Ge₃Si₅ (space group Amm2) by Tersoff (force field) (remark: without LO-TO splitting) => highest Γ-point phonon frequency 507 cm^-1